hybrid DFT (HSE06) run on HfZrO4 (Pc), La on Zr's site next to Ta on Hf's site, polar orthorhombic phase, Hf and Zr in alternate (001) planes, charge -1, spin 1/2, about C1 symmetry, nucleus: La with 8 O at 2.25 to 2.93 Å, part of the defect, 3.74 Å from the atom with the most spin (remark: hardly checked against measurements for such a metal; the isotropic part lacks core polarization) finished: principal ¹³⁹La hyperfine coupling of smallest magnitude = 0.54 MHz, middle eigenvalue of the ¹³⁹La hyperfine interaction tensor (ordered by absolute value) = -0.55 MHz, principal ¹³⁹La hyperfine coupling of largest magnitude = -0.93 MHz
DFT (r2SCAN) run on amorphous In-Ga oxide (In:Ga = 1:5), Ga atom (bonded to 4 O; 3.49 Å from the defect) at an O vacancy with one H 4.1 Å away (charge +1; as H on metal; the missing O was bonded to 3 Ga; the metals nearest to the vacant site are Ga at 2.2 Å, Ga at 2.6 Å, Ga at 2.9 Å, Ga at 3.1 Å and Ga at 3.1 Å) (remark: not checked against measurements; a learned potential made the glass; without the cell's charged background, about 0.2 eV higher per unit of positive charge; with the core hole its sign may differ) finished: initial-state Ga 1s core-level shift (CLS) from the mean Ga binding energy in the defect-free film = -0.17 eV, Ga 1s BE shift (initial state only, same atom, defective minus pristine) = -0.14 eV
DFT (r2SCAN) run on non-crystalline In-Zn oxide of metal composition In:Zn = 2:1, O atom (bonded to 2 In and 2 Zn at 1.99 to 2.22 Å), defect-free, quenched sample 4 (remark: such values missed their lab check; a learned potential made the glass) finished: C_Q(¹⁷O) = 2.08 MHz, asymmetry ηQ of the quadrupole coupling tensor = 0.86
DFT (PBEsol) run on Ge(001)-2×1 surface without adsorbates, band of the Ge-H stretch of GeH bonded to three Ge (one mode per cell) at the reacting site after the step AsH3(g) → AsH2* + H* (at the two atoms of one dimer (bare Ge and bare Ge)), 2.6 nm² cell (remark: the product may have lower forms) finished: vibrational frequency in the harmonic approximation = 1989 cm⁻¹
hybrid DFT (HSE06) run on N_O in amorphous Ga-Zn oxide (Ga:Zn = 1:5), at an O site originally bonded to Zn at 1.85 Å, Zn at 1.94 Å, Zn at 2.02 Å, Zn at 2.44 Å (remark: a learned potential made the glass; not checked against measurements, and a related check on crystals missed; a single hole may be bound too weakly; one site in one model; includes a lasting rearrangement of the glass) finished: U_eff = -0.22 eV
a mean-field microkinetic model on RPBE//rev-vdW-DF2 (worse than guessing on published processes) run on RhAl-on-RhAl(110) thermal ALD (Al/Rh-terminated starting surface, Rh(CH2CHCH2)3 pulse then Al(C2H5)3 pulse), doses: 10 Pa for 2 s then 100 Pa for 10 s, with 5 s purges (remark: this model missed its lab check; the model has no sink for the precursor's carbon, so any that stays limits growth; no growth of RhAl, with solid C favoured; that may be false, as this functional puts deposition too far uphill) finished: net Al gain per ALD cycle at a substrate temperature of 200 °C = 0.00 atoms/nm², net Rh gain per ALD cycle at a substrate temperature of 200 °C = 0.00 atoms/nm²
ωB97X-D3(BJ) run on the reactant complex of the gas-phase reaction HfCp2Cl2 + Si(NH2)4 → Hf(NH2)Cp2Cl + SiCl(NH2)3, singlet; second reactant: a molecular model of an amino group; surface modeled: silicon nitride finished: Si–Cl separation for the bond created by the reaction = 3.86 Å, Mayer bond order (MBO) of the Si–Cl bond created during the reaction = 0.00
DD-RSH-CAM run on zinc-blende gallium antimonide, Ag_i defect finished: d_min(Ag–Ga), q = +1 = 2.72 Å
LAK on r2SCAN geometries run on non-crystalline In-Ga oxide of metal composition In:Ga = 1:2, O atom (bonded to 3 Ga; to 1 In and 3 Ga without the defect; 2.37 Å from the defect) at an O vacancy holding two H (charge +2; as one H on metal and a hydroxyl; the missing O was bonded to 3 Ga; nearest metals Ga at 2.0 Å, Ga at 2.1 Å, Ga at 2.3 Å, Ga at 2.8 Å and Ga at 3.1 Å) (remark: such values missed their lab check; a learned potential made the glass) finished: C_Q(¹⁷O) = 4.69 MHz
PBEsol on r2SCAN geometries run on W atom inserted into amorphous GeSe, charge +1, mean over cells (remark: not checked against measurements; a learned potential made the glass; a saddle is unconfirmed; a lower path may be missing) finished: barrier for 10 Å migration out of its deepest site = 3.82 eV
rev-vdW-DF2 run on surface reaction Ti(CH3)Cl3* → TiCl3* + CH3* over Si-terminated C54-phase TiSi2(111) pre-covered by 17.6 H atoms per square nanometre, 1.36 nm² cell (remark: this method missed its lab check on clean surfaces' barriers; the layer has a lower arrangement that the search missed; the barrier may be far too high, as the path may not begin at the reactant's lowest pose; the surface itself rearranges; the layer rearranges into a higher form than its reference, and a lower one may exist; the search may have missed a lower arrangement of the layer; may include a further rebuilding of the surface; only an estimate, as no saddle converged) finished: saddle-point energy with respect to the gaseous reactant = 0.02 eV, transition-state energy relative to that on the clean surface, both referenced to the gas phase = 0.97 eV
hybrid DFT (HSE06) run on monoclinic arsenic triselenide (No. 14), Ni_i defect finished: d_min(Ni–Se), q = +2 = 2.53 Å, d_min(Ni–Se), q = +1 = 2.48 Å, d_min(Ni–As), q = 0 = 2.29 Å, d_min(Ni–As), q = -2 = 2.22 Å